First-principles data

When BiSr$_{3}$As in Pmmn is calculated with r2SCAN + spin-orbit coupling (remark: The undoped crystal's own electrons and holes change the coefficient by 10 μV/K or more up to 10¹⁹ per cm³ at 900 K, and the second set's often at heavier doping and lower temperature too. Those values hang on the gap, and on giving electrons and holes the same relaxation time. r2SCAN usually makes a gap too narrow. HSE06 gives these bands a gap of 0.89 eV), the intrinsic carrier concentration n$_{i}$ at T = 600 K is 2.2e+16 cm⁻³ and the intrinsic carrier concentration n$_{i}$ at T = 900 K is 8.4e+17 cm⁻³.
When electron transport in octalithium stannate in R-3 is calculated with HSE06 + spin-orbit coupling, the highest power factor normalised by the relaxation time at 300 K is 3.2 ×10¹⁰ W/(m K² s), the highest power factor normalised by the relaxation time at 600 K is 8.8 ×10¹⁰ W/(m K² s) and the highest power factor normalised by the relaxation time at 900 K is 16 ×10¹⁰ W/(m K² s).